tetragonal TiSrO3 (101) in No. 140, top layer half a plane of SrO3, then Ti, SrO3 and Ti, from the bulk band edges by r2SCAN -> electron affinity 3.86 eV; vs observed: TiSrO3 (Pm-3m): electron affinity = 3.9 eV
NbAlSrO5 (110) in No. 15, top layer Al, then O, from the bulk band edges by r2SCAN -> electron affinity 4.98 eV